Within SCAN+rVV10, the (10-11) surface of V2WMo2 (R-3m) (10.8 Å film) is found to have a work function of 3.7 eV. a (100)-oriented orthorhombic La₅CoAu₂ surface (Pbam) (4.5 Å film) was studied in DFT (PBEsol), where its work function equals 2.7 eV. Within HSE12s, a 2D sheet of hexagonal CaC₁₂ (P6/mmm) (3 layers) is found to have a work function of 3.5 eV. a (110)-oriented tetragonal Hf₄MoPd₃ surface (P4/mmm) (6.9 Å film) was studied in HSE06 hybrid DFT, where its work function equals 4.0 eV. a (100)-oriented monoclinic Y₂IrNi surface (P2₁/m) (10.4 Å film) was studied in HSE06 hybrid DFT, where its work function equals 2.8 eV. a (100)-oriented tetragonal BaCaLa surface (P4/nmm) (3.9 Å film) was studied in DFT (PBEsol) (remark: doubtful: a label or description may not fit the structure that was computed), where its work function equals 2.5 eV. a (101̄1)-oriented trigonal U₂PN₂ surface (P3̄m1) (5.8 Å film) was studied in PBEsol+SOC, where its work function equals 2.4 eV. a (001)-oriented tetragonal TiPd₂ surface (I4/mmm) (17.2 Å film) was studied in BEEF-vdW, where its work function equals 4.9 eV. a (101̄0)-oriented hexagonal Y₃Ni₂CuAl₃ surface (P6̄2m) (18.1 Å film) was studied in DFT (PBEsol), where its work function equals 3.1 eV. A Br_S center (site 1 of 2) in a sheet of ZrTiSnS₆ (1 in 24) was studied in TM, where its work function equals 5.7 eV. Within TASK, the (110) surface of VP (I41md) (13.3 Å film) is found to have a work function of 3.8 eV. Within DFT-LDA, the (110) surface of SrMg2Y (P4/mmm) (11.1 Å film) is found to have a work function of 3.3 eV. a (110)-oriented cubic HfPdAgAl surface (F4̄3m) (6.8 Å film) was studied in DFT (PBEsol), where its work function equals 4.3 eV. a (010)-oriented monoclinic Cu₂Ni₃Sn₂ surface (Cm) (5.8 Å film) was studied in DFT (PBEsol), where its work function equals 4.4 eV. a (101̄0)-oriented trigonal Cu₂Al surface (P3̄m1) (7.1 Å film) was studied in DFT (PBEsol) (remark: doubtful: the cells may differ in a second way, such as a distortion that only some of them made, so their differences needn't come from the stated change), where its work function equals 4.5 eV. Within rev-vdW-DF2, a Ta_W× center (site 1 of 2) in a sheet of Ta₂W₂MoS₁₀ (30-atom cell) is found to have a work function of 5.9 eV. A (101̄0)-oriented slab of ZrNi₂Si (about 10 Å thick (on the ordered crystal's own axes), with Pd for the outermost Ni) was studied in N12, where its work function equals 3.4 eV. Within HSE06 hybrid DFT, a (110)-oriented slab of PtAg₃Zn₄ (about 8 Å thick) (remark: doubtful) is found to have a work function of 4.4 eV. Within HSE06 hybrid DFT, a (110)-oriented tetragonal Ta₂Ru₃IrAl₂ surface (P4mm) (4.3 Å film) is found to have a work function of 4.7 eV. Within DFT (PBEsol), a (110)-oriented monoclinic La₃Pt₂Si₄ surface (C2/m) (7.8 Å film) is found to have a work function of 3.6 eV. Within WC, a (101)-oriented tetragonal Mg₄GaSn₅ surface (P4/mmm) (9.9 Å film) is found to have a work function of 3.5 eV. Within DFT-LDA, a (110)-oriented slab of ScPt₂In (about 7 Å thick) is found to have a work function of 4.4 eV. Within MS-PBEl, the (001) surface of V4CuTe8 (F-43m) (16.1 Å film) is found to have a work function of 5.0 eV. Within r2SCAN meta-GGA, the (100) surface of HfAuAg (P4/nmm) (5.1 Å film) is found to have a work function of 3.9 eV.